{"compound": "cubic PtSbS", "space_group": "P2_13", "system": "structure optimized with r2SCAN", "method": "PBEsol", "ballistic conductance per unit area across the (001) plane [×10¹⁵ S/m²]": 0.302, "ballistic conductance per unit area across the (110) plane [×10¹⁵ S/m²]": 0.301, "ballistic conductance per unit area across the (111) plane [×10¹⁵ S/m²]": 0.309}
{"compound": "ZrSiTe", "space_group": "P4/nmm", "system": "r2SCAN structure", "method": "LAK", "remark": "without dispersion, so weakly bound layers or chains may lie too far apart", "ballistic conductance per unit area across the (001) plane [×10¹⁵ S/m²]": 0.0729, "ballistic conductance per unit area across the (100) plane [×10¹⁵ S/m²]": 0.325, "ballistic conductance per unit area across the (110) plane [×10¹⁵ S/m²]": 0.305, "ballistic conductance per unit area across the (101) plane [×10¹⁵ S/m²]": 0.308, "ballistic conductance per unit area across the (111) plane [×10¹⁵ S/m²]": 0.296}
{"compound": "tetragonal YCu2Ge2", "space_group": "I4/mmm", "system": "structure optimized with r2SCAN", "method": "r2SCAN+SOC", "ballistic conductance per unit area across the (001) plane [×10¹⁵ S/m²]": 0.413, "ballistic conductance per unit area across the (100) plane [×10¹⁵ S/m²]": 0.418, "ballistic conductance per unit area across the (110) plane [×10¹⁵ S/m²]": 0.402, "ballistic conductance per unit area across the (101) plane [×10¹⁵ S/m²]": 0.421, "ballistic conductance per unit area across the (111) plane [×10¹⁵ S/m²]": 0.407}
{"compound": "rhombohedral Y2Rh3Ge", "space_group": "R-3m", "system": "structure optimized with r2SCAN", "method": "LAK", "ballistic conductance per unit area across the (0001) plane [×10¹⁵ S/m²]": 0.745, "ballistic conductance per unit area across the (10-10) plane [×10¹⁵ S/m²]": 0.439, "ballistic conductance per unit area across the (11-20) plane [×10¹⁵ S/m²]": 0.425, "ballistic conductance per unit area across the (10-11) plane [×10¹⁵ S/m²]": 0.495}
{"compound": "TaPtTe5", "space_group": "Cmcm", "system": "r2SCAN structure, axes a < b < c", "method": "PBEsol", "remark": "without dispersion, so weakly bound layers or chains may lie too far apart", "ballistic conductance per unit area across the (111) plane [×10¹⁵ S/m²]": 0.242}
{"compound": "orthorhombic Lu3Ir2Ge3", "space_group": "Cmcm", "system": "crystal structure from r²SCAN, cell edges a, b, c in order of increasing length", "method": "r2SCAN", "ballistic conductance per unit area across the (001) plane [×10¹⁵ S/m²]": 0.260, "ballistic conductance per unit area across the (100) plane [×10¹⁵ S/m²]": 0.378, "ballistic conductance per unit area across the (010) plane [×10¹⁵ S/m²]": 0.245, "ballistic conductance per unit area across the (110) plane [×10¹⁵ S/m²]": 0.367, "ballistic conductance per unit area across the (101) plane [×10¹⁵ S/m²]": 0.374, "ballistic conductance per unit area across the (011) plane [×10¹⁵ S/m²]": 0.246}
{"compound": "hexagonal CaCdGe", "space_group": "P-62m", "system": "structure optimized with r2SCAN", "method": "r2SCAN", "remark": "its Fermi surface is small, so slight doping could change this greatly", "ballistic conductance per unit area across the (0001) plane [×10¹⁵ S/m²]": 0.0297, "ballistic conductance per unit area across the (10-10) plane [×10¹⁵ S/m²]": 0.0233, "ballistic conductance per unit area across the (11-20) plane [×10¹⁵ S/m²]": 0.0232, "ballistic conductance per unit area across the (10-11) plane [×10¹⁵ S/m²]": 0.0285}
{"compound": "cubic LiAg2Al", "space_group": "Fm-3m", "method": "HSE06", "remark": "not checked against measurements", "ballistic conductance per unit area across the (001) plane [×10¹⁵ S/m²]": 0.859, "ballistic conductance per unit area across the (110) plane [×10¹⁵ S/m²]": 0.845, "ballistic conductance per unit area across the (111) plane [×10¹⁵ S/m²]": 0.875, "orientation-averaged ballistic conductance per unit area [×10¹⁵ S/m²]": 0.859}
{"compound": "H-phase Ti2AlN", "system": "structure optimized with r2SCAN", "method": "PBEsol", "ballistic conductance per unit area across the (0001) plane [×10¹⁵ S/m²]": 0.473, "ballistic conductance per unit area across the (10-10) plane [×10¹⁵ S/m²]": 0.497, "ballistic conductance per unit area across the (11-20) plane [×10¹⁵ S/m²]": 0.498, "ballistic conductance per unit area across the (10-11) plane [×10¹⁵ S/m²]": 0.510}
{"compound": "tetragonal V8N", "space_group": "P4_2/mnm", "system": "structure optimized with r2SCAN", "method": "HSE06", "ballistic conductance per unit area across the (001) plane [×10¹⁵ S/m²]": 1.02, "ballistic conductance per unit area across the (100) plane [×10¹⁵ S/m²]": 0.594, "ballistic conductance per unit area across the (110) plane [×10¹⁵ S/m²]": 0.612, "ballistic conductance per unit area across the (101) plane [×10¹⁵ S/m²]": 0.985, "ballistic conductance per unit area across the (111) plane [×10¹⁵ S/m²]": 0.957}
{"compound": "tetragonal La3In4Ge", "space_group": "I4/mcm", "system": "structure optimized with r2SCAN", "method": "r2SCAN", "ballistic conductance per unit area across the (001) plane [×10¹⁵ S/m²]": 0.253, "ballistic conductance per unit area across the (100) plane [×10¹⁵ S/m²]": 0.248, "ballistic conductance per unit area across the (110) plane [×10¹⁵ S/m²]": 0.246, "ballistic conductance per unit area across the (101) plane [×10¹⁵ S/m²]": 0.253, "ballistic conductance per unit area across the (111) plane [×10¹⁵ S/m²]": 0.246}
{"compound": "TiNi2Cu", "space_group": "Pmmn", "system": "with the a axis shorter than b", "method": "PBEsol", "remark": "not checked against measurements", "ballistic conductance per unit area across the (111) plane [×10¹⁵ S/m²]": 0.641, "orientation-averaged ballistic conductance per unit area [×10¹⁵ S/m²]": 0.646}
{"compound": "delta-Ni3Sb", "system": "with lattice parameters ordered a < b", "method": "LAK", "remark": "not checked against measurements", "ballistic conductance per unit area across the (001) plane [×10¹⁵ S/m²]": 0.863, "ballistic conductance per unit area across the (100) plane [×10¹⁵ S/m²]": 0.979, "ballistic conductance per unit area across the (010) plane [×10¹⁵ S/m²]": 0.751, "ballistic conductance per unit area across the (110) plane [×10¹⁵ S/m²]": 0.926, "ballistic conductance per unit area across the (101) plane [×10¹⁵ S/m²]": 0.963, "ballistic conductance per unit area across the (011) plane [×10¹⁵ S/m²]": 0.804}
{"compound": "orthorhombic LuPtGa", "space_group": "Pnma", "system": "r2SCAN-optimized geometry with lattice parameters b < a < c", "method": "r2SCAN", "ballistic conductance per unit area across the (111) plane [×10¹⁵ S/m²]": 0.546}
{"compound": "NiB", "space_group": "Cmcm", "method": "HSE06", "remark": "not checked against measurements", "ballistic conductance per unit area across the (111) plane [×10¹⁵ S/m²]": 0.684, "orientation-averaged ballistic conductance per unit area [×10¹⁵ S/m²]": 0.694}
{"compound": "ZrTi2O", "space_group": "Cmmm", "system": "r2SCAN structure, axes c < a < b", "method": "r2SCAN+SOC", "ballistic conductance per unit area across the (001) plane [×10¹⁵ S/m²]": 0.360, "ballistic conductance per unit area across the (100) plane [×10¹⁵ S/m²]": 0.593, "ballistic conductance per unit area across the (010) plane [×10¹⁵ S/m²]": 0.525, "ballistic conductance per unit area across the (110) plane [×10¹⁵ S/m²]": 0.579, "ballistic conductance per unit area across the (101) plane [×10¹⁵ S/m²]": 0.468, "ballistic conductance per unit area across the (011) plane [×10¹⁵ S/m²]": 0.398}
{"compound": "Zr5Te4", "space_group": "I4/m", "system": "r2SCAN structure", "method": "HSE06", "ballistic conductance per unit area across the (001) plane [×10¹⁵ S/m²]": 0.295, "ballistic conductance per unit area across the (100) plane [×10¹⁵ S/m²]": 0.305, "ballistic conductance per unit area across the (110) plane [×10¹⁵ S/m²]": 0.301, "ballistic conductance per unit area across the (101) plane [×10¹⁵ S/m²]": 0.294, "ballistic conductance per unit area across the (111) plane [×10¹⁵ S/m²]": 0.293}
{"compound": "tetragonal LaCoGe3", "space_group": "I4mm", "system": "structure optimized with r2SCAN", "method": "r2SCAN", "ballistic conductance per unit area across the (001) plane [×10¹⁵ S/m²]": 0.375, "ballistic conductance per unit area across the (100) plane [×10¹⁵ S/m²]": 0.332, "ballistic conductance per unit area across the (110) plane [×10¹⁵ S/m²]": 0.330, "ballistic conductance per unit area across the (101) plane [×10¹⁵ S/m²]": 0.355, "ballistic conductance per unit area across the (111) plane [×10¹⁵ S/m²]": 0.341}
{"compound": "orthorhombic TaPt3", "space_group": "Pmmn", "system": "after r2SCAN structural relaxation, unit cell with a < c < b", "method": "PBEsol", "ballistic conductance per unit area across the (111) plane [×10¹⁵ S/m²]": 0.482}
{"compound": "Li2PtGa", "space_group": "F-43m", "system": "r2SCAN structure", "method": "LAK", "ballistic conductance per unit area across the (001) plane [×10¹⁵ S/m²]": 0.905, "ballistic conductance per unit area across the (110) plane [×10¹⁵ S/m²]": 0.859, "ballistic conductance per unit area across the (111) plane [×10¹⁵ S/m²]": 0.853}
{"compound": "tetragonal ScCu2", "space_group": "I4/mmm", "method": "r2SCAN+SOC", "remark": "not checked against measurements", "ballistic conductance per unit area across the (001) plane [×10¹⁵ S/m²]": 0.470, "ballistic conductance per unit area across the (100) plane [×10¹⁵ S/m²]": 0.533, "ballistic conductance per unit area across the (110) plane [×10¹⁵ S/m²]": 0.574, "ballistic conductance per unit area across the (101) plane [×10¹⁵ S/m²]": 0.538, "ballistic conductance per unit area across the (111) plane [×10¹⁵ S/m²]": 0.569, "orientation-averaged ballistic conductance per unit area [×10¹⁵ S/m²]": 0.538}
{"compound": "hexagonal CaAuBi", "space_group": "P6_3mc", "system": "structure optimized with r2SCAN", "method": "HSE06", "remark": "without dispersion, so weakly bound layers or chains may lie too far apart; its Fermi surface is small, so slight doping could change this greatly", "ballistic conductance per unit area across the (0001) plane [×10¹⁵ S/m²]": 0.0230, "ballistic conductance per unit area across the (10-10) plane [×10¹⁵ S/m²]": 0.0382, "ballistic conductance per unit area across the (11-20) plane [×10¹⁵ S/m²]": 0.0381, "ballistic conductance per unit area across the (10-11) plane [×10¹⁵ S/m²]": 0.0353}
{"compound": "tetragonal Pt5AlP", "space_group": "P4/mmm", "system": "structure optimized with r2SCAN", "method": "r2SCAN+SOC", "ballistic conductance per unit area across the (001) plane [×10¹⁵ S/m²]": 0.210, "ballistic conductance per unit area across the (100) plane [×10¹⁵ S/m²]": 0.159, "ballistic conductance per unit area across the (110) plane [×10¹⁵ S/m²]": 0.161, "ballistic conductance per unit area across the (101) plane [×10¹⁵ S/m²]": 0.175, "ballistic conductance per unit area across the (111) plane [×10¹⁵ S/m²]": 0.166}
{"compound": "B2 RuGa", "space_group": "Pm-3m", "system": "r2SCAN structure", "method": "LAK", "ballistic conductance per unit area across the (001) plane [×10¹⁵ S/m²]": 1.22, "ballistic conductance per unit area across the (110) plane [×10¹⁵ S/m²]": 1.29, "ballistic conductance per unit area across the (111) plane [×10¹⁵ S/m²]": 1.30}
{"compound": "hexagonal BaCuAs", "space_group": "P6_3/mmc", "system": "structure optimized with r2SCAN", "method": "r2SCAN+SOC", "remark": "without dispersion, so weakly bound layers or chains may lie too far apart; its Fermi surface is small, so slight doping could change this greatly; it has a gap, or nearly one, in some functional, so may be no metal", "ballistic conductance per unit area across the (0001) plane [×10¹⁵ S/m²]": 0.0203, "ballistic conductance per unit area across the (10-10) plane [×10¹⁵ S/m²]": 0.0326, "ballistic conductance per unit area across the (11-20) plane [×10¹⁵ S/m²]": 0.0326, "ballistic conductance per unit area across the (10-11) plane [×10¹⁵ S/m²]": 0.0313}
{"compound": "hexagonal SnNb3S6", "space_group": "P6_3/mcm", "system": "structure optimized with r2SCAN", "method": "PBEsol", "ballistic conductance per unit area across the (0001) plane [×10¹⁵ S/m²]": 0.0525, "ballistic conductance per unit area across the (10-10) plane [×10¹⁵ S/m²]": 0.252, "ballistic conductance per unit area across the (11-20) plane [×10¹⁵ S/m²]": 0.253, "ballistic conductance per unit area across the (10-11) plane [×10¹⁵ S/m²]": 0.239}
{"compound": "delta-Ni5Ga3", "system": "geometry optimized at the r²SCAN level, axis convention c < a < b", "method": "r2SCAN+SOC", "ballistic conductance per unit area across the (001) plane [×10¹⁵ S/m²]": 0.586, "ballistic conductance per unit area across the (100) plane [×10¹⁵ S/m²]": 0.645, "ballistic conductance per unit area across the (010) plane [×10¹⁵ S/m²]": 0.484, "ballistic conductance per unit area across the (110) plane [×10¹⁵ S/m²]": 0.569, "ballistic conductance per unit area across the (101) plane [×10¹⁵ S/m²]": 0.592, "ballistic conductance per unit area across the (011) plane [×10¹⁵ S/m²]": 0.578}
{"compound": "orthorhombic CaPtSb", "space_group": "Pnma", "system": "r2SCAN-optimized geometry with lattice parameters b < a < c", "method": "LAK", "ballistic conductance per unit area across the (001) plane [×10¹⁵ S/m²]": 0.321, "ballistic conductance per unit area across the (100) plane [×10¹⁵ S/m²]": 0.319, "ballistic conductance per unit area across the (010) plane [×10¹⁵ S/m²]": 0.512, "ballistic conductance per unit area across the (110) plane [×10¹⁵ S/m²]": 0.460, "ballistic conductance per unit area across the (101) plane [×10¹⁵ S/m²]": 0.320, "ballistic conductance per unit area across the (011) plane [×10¹⁵ S/m²]": 0.473}
{"compound": "KRh2P2", "space_group": "I4/mmm", "system": "r2SCAN structure", "method": "r2SCAN+SOC", "ballistic conductance per unit area across the (001) plane [×10¹⁵ S/m²]": 0.0691, "ballistic conductance per unit area across the (100) plane [×10¹⁵ S/m²]": 0.389, "ballistic conductance per unit area across the (110) plane [×10¹⁵ S/m²]": 0.382, "ballistic conductance per unit area across the (101) plane [×10¹⁵ S/m²]": 0.374, "ballistic conductance per unit area across the (111) plane [×10¹⁵ S/m²]": 0.375}
{"compound": "orthorhombic BaPb", "space_group": "Cmcm", "system": "geometry optimized at the r²SCAN level, axis convention c < a < b", "method": "LAK", "ballistic conductance per unit area across the (001) plane [×10¹⁵ S/m²]": 0.152, "ballistic conductance per unit area across the (100) plane [×10¹⁵ S/m²]": 0.124, "ballistic conductance per unit area across the (010) plane [×10¹⁵ S/m²]": 0.0594, "ballistic conductance per unit area across the (110) plane [×10¹⁵ S/m²]": 0.119, "ballistic conductance per unit area across the (101) plane [×10¹⁵ S/m²]": 0.146, "ballistic conductance per unit area across the (011) plane [×10¹⁵ S/m²]": 0.144}
{"compound": "orthorhombic Ca3Al2Si2", "space_group": "Immm", "system": "crystal structure from r²SCAN, cell edges a, b, c in order of increasing length", "method": "LAK", "ballistic conductance per unit area across the (001) plane [×10¹⁵ S/m²]": 0.0591, "ballistic conductance per unit area across the (100) plane [×10¹⁵ S/m²]": 0.263, "ballistic conductance per unit area across the (010) plane [×10¹⁵ S/m²]": 0.220, "ballistic conductance per unit area across the (110) plane [×10¹⁵ S/m²]": 0.254, "ballistic conductance per unit area across the (101) plane [×10¹⁵ S/m²]": 0.257, "ballistic conductance per unit area across the (011) plane [×10¹⁵ S/m²]": 0.216}
{"compound": "hexagonal ScOs2", "space_group": "P6_3/mmc", "system": "structure optimized with r2SCAN", "method": "r2SCAN", "ballistic conductance per unit area across the (0001) plane [×10¹⁵ S/m²]": 0.954, "ballistic conductance per unit area across the (10-10) plane [×10¹⁵ S/m²]": 0.474, "ballistic conductance per unit area across the (11-20) plane [×10¹⁵ S/m²]": 0.482, "ballistic conductance per unit area across the (10-11) plane [×10¹⁵ S/m²]": 0.671}